Simulation summary

PBEsol run on Sr2HgN2 [I4/mmm, tetragonal] finished: density = 6.794 g/cm³, mean distance to the nearest neighbour = 2.217 Å, lattice constant a = 3.832 Å, lattice constant c = 13.44 Å, mean distance from the Hg site to its 2 nearest neighbours = 2.047 Å
PBEsol run on InPd2Sb [P-6m2] finished: density = 9.429 g/cm³, mean distance to the nearest neighbour = 2.719 Å, lattice constant a = 4.067 Å, lattice constant c = 5.524 Å, mean distance from the Pd site to its 8 nearest neighbours = 2.734 Å
PBEsol run on Mg4PbSi [P4/mmm, tetragonal] finished: density = 3.892 g/cm³, mean distance to the nearest neighbour = 2.812 Å, mean distance from Pb to its 8 nearest neighbours = 2.898 Å, mean distance from Si to its 8 nearest neighbours = 2.795 Å
PBEsol run on ScTiN2 [P4/mmm], 1 + 1 superlattice finished: density = 4.960 g/cm³, mean distance to the nearest neighbour = 2.158 Å, lattice constant a = 3.061 Å, lattice constant c = 4.316 Å, mean distance from Ti to its 6 nearest neighbours = 2.163 Å, mean distance from Sc to its 6 nearest neighbours = 2.163 Å